Computed values

Ir2PtNiAl4(110) in P4mm, tetragonal, 6.2-Å-thick slab
functional: r2SCAN+rVV10
work function Φ: 5.06 eV

Ba2Zn, (110) film, about 12 Å thick, with Hf for the outermost Ba
functional: DFT-HSE06
work function Φ: 3.51 eV

IrGe2(110) in Fm-3m, cubic, 4.2-Å-thick slab
functional: DFT-r2SCAN
remark: doubtful
work function Φ: 4.74 eV

Ti3MoCo2Si3(010) in Amm2, orthorhombic, 16.1-Å-thick slab
functional: r2SCAN+rVV10
work function Φ: 4.18 eV

Mn2FeAl3(110) in P4/mmm, tetragonal, 4.0-Å-thick slab
functional: DFT-PBEsol
work function Φ: 4.56 eV

Rb2PtTe2 in Immm, (100) surface, 10.0 Å film
functional: DFT-PBEsol
remark: doubtful
work function Φ: 3.38 eV

Y3Ru2Ni(101) in P4/mmm, tetragonal, 9.6-Å-thick slab
functional: MVS
work function Φ: 3.13 eV

CaScSb(001) in I4/mmm, tetragonal, 16.0-Å-thick slab
functional: DFT-PBEsol
work function Φ: 2.14 eV

Mg6Pt5Ag, (001) film, ~14 Å slab cut parallel to the {101} planes of the tetragonal parent structure
functional: MS0
work function Φ: 4.30 eV

YCoSi(100) in P4/nmm, tetragonal, 3.9-Å-thick slab
functional: r2SCAN+rVV10
work function Φ: 3.36 eV

Au8Ge(110) in I4/mmm, tetragonal, 18.5-Å-thick slab
functional: EV93
work function Φ: 4.21 eV

MgScPt(001) in Pnma, orthorhombic, 8.3-Å-thick slab
functional: DFT-PBEsol
work function Φ: 3.46 eV

Zr3NbC2N2(11-20) in R-3m, rhombohedral, 4.8-Å-thick slab
functional: r2SCAN+SOC
work function Φ: 3.07 eV

Y4ZnC2Bi in P-6m2, (11-20) surface, 7.2 Å film
functional: DFT-PBEsol
work function Φ: 2.66 eV

Ta2MoCrN4(11-20) in P-6m2, hexagonal, 4.2-Å-thick slab
functional: DFT-HSE06
work function Φ: 3.62 eV

PtSn2 in P21/c, (010) surface, 9.9 Å film
functional: HISS
work function Φ: 4.30 eV

Fe7Ni2(0001) in P-3m1, trigonal, 21.9-Å-thick slab
functional: r2SCAN-L
work function Φ: 3.91 eV

Ti3Pt2PdZn2Al(010) in Amm2, orthorhombic, 19.3-Å-thick slab
functional: DFT-HSE06
work function Φ: 4.51 eV

PtGaGe(110) in F-43m, cubic, 10.5-Å-thick slab
functional: v2-sregTM
work function Φ: 4.76 eV

SrScPt2Zn in I-4m2, (100) surface, 10.4 Å film
functional: DFT-HSE06
work function Φ: 3.45 eV

Ca3Bi2Sb(10-10) in P63/mcm, hexagonal, 14.3-Å-thick slab
functional: r2SCAN+SOC
remark: doubtful
work function Φ: 3.60 eV

Y5TeSe5(010) in C2/m, monoclinic, 8.6-Å-thick slab
functional: DFT-HSE06
work function Φ: 2.82 eV

Sc6Si2C(111) in Fm-3m, cubic, 15.0-Å-thick slab
functional: DFT-PBEsol
work function Φ: 3.70 eV

LaPtBN(100) in P4/nmm, tetragonal, 9.5-Å-thick slab
functional: DFT (LDA)
work function Φ: 3.45 eV

ordered Zr0.25Ti0.75Te2, sheet
functional: mBEEF
work function Φ: 5.18 eV

La4Zn2O in I4/mmm, (001) surface, 7.3 Å film
functional: DFT-r2SCAN
work function Φ: 2.27 eV

WVS4 in Pmma, orthorhombic, sheet, 1L nanosheet
functional: optB88-vdW
work function Φ: 6.12 eV

Y8IrZn2(110) in C2/m, monoclinic, 9.6-Å-thick slab
functional: DFT-r2SCAN
work function Φ: 3.08 eV

ordered Sr0.5Ca0.5AuGa(11-20) in P-3m1, trigonal, 6.8-Å-thick slab
functional: HISS
work function Φ: 3.40 eV

PtPd3(100) in I4/mmm, tetragonal, 5.8-Å-thick slab
functional: DFT-r2SCAN
work function Φ: 5.23 eV

Pd7Au5(100) in C2/m, monoclinic, 12.8-Å-thick slab
functional: DFT-r2SCAN
work function Φ: 5.21 eV

FePdP in P4/nmm, (100) surface, 9.0 Å film
functional: DFT-PBEsol
work function Φ: 4.75 eV